Within transition-state theory on optB88-vdW//r²SCAN+rVV10 (no better than guessing on published processes), the initial uptake of tetraisopropoxohafnium after the inhibitor acetic acid (100 Pa; a full layer wherever it stays) on bare W(110) surface relative to amorphous SiO$_2$ with 4.1 OH nm⁻² (precursor at 10 Pa) (remark: r2SCAN+rVV10 missed its lab check on sticking probabilities; first steps on ideal surfaces, not a film's selectivity; one patch of a glass that a learned potential made; the slab has a lower form; this approach missed its lab check on selectivity; uptake on SiO2 is rough; uptake on W(110) is rough) is found to have a lg of the substrate-to-substrate uptake rate ratio, W(110) divided by SiO$_2$, T = 150 °C of -49.2.